First-principles data

| Compound | Symmetry | Case | Functional | Remark | Result |
|---|---|---|---|---|---|
| α-quartz SiO2 | P3221 | vacancy of Si next to interstitial H, charge +1, spin 1, about C1 symmetry, nucleus: Si with 4 O at 1.61 to 1.62 Å, 3.29 Å from the atom with the most spin | r2SCAN on HSE06 geometries | the isotropic part lacks core polarization | isotropic ²⁹Si hyperfine coupling a 0.05 MHz; axial ²⁹Si hyperfine coupling b (A∥ = a + 2b) -0.31 MHz |
| amorphous InGaZnO₄ with a low mass density of 5.53 g cm⁻³ | - | In atom (neighbours O at 2.07, 2.10, 2.15, 2.16, 2.23 and 2.53 Å; nearest metal Ga at 2.96 Å; 4.64 Å from the defect) at an O vacancy (charge +1; the missing O was bonded to 2 In and 1 Ga; nearest metals In at 1.9 Å, In at 2.2 Å, Ga at 2.9 Å, Ga at 3.2 Å and Zn at 3.2 Å) | HSE06 on r2SCAN geometries | a learned potential made the glass; this form is never the stable one in HSE06 | net s spin on the atom (in its PAW sphere) 0.002 electrons; net p spin on the atom (in its PAW sphere) 0.001 electrons; net d spin on the atom (in its PAW sphere) 0.001 electrons |